{"compound": "rhombohedral KInS2", "space_group": "R-3m", "system": "(0001) plane strained biaxially by -0.75%", "method": "PBEsol", "m_e* [m_e]": 0.21}
{"compound": "PbSb2O6-type calcium metaantimonate", "space_group": "P-31m", "system": "(10-10) plane strained biaxially by +1.6%", "method": "PBEsol", "m_e* [m_e]": 0.39}
{"compound": "BiSbSeTe2", "system": "2D form, in-plane ε_xx = ε_yy = -3%", "method": "PBE", "m_e* [m_e]": 0.10}
{"compound": "tetragonal potassium tetrafluoroscandate", "space_group": "I-4m2", "method": "PBE+SOC", "m_e* [m_e]": 2.40}
{"compound": "marcasite-type OsP2", "space_group": "Pnnm", "method": "PBEsol", "m_e* [m_e]": 0.75}
{"compound": "orthorhombic CdMgSSe", "space_group": "Pmm2", "method": "PBEsol", "m_e* [m_e]": 0.16}
{"compound": "trigonal BaSr2Zr3O9", "space_group": "P-3m1", "method": "PBE", "m_e* [m_e]": 0.50}
{"compound": "trigonal B3PSb2", "space_group": "P3m1", "system": "(0001) plane strained biaxially by -1%", "method": "r2SCAN", "m_e* [m_e]": 0.33}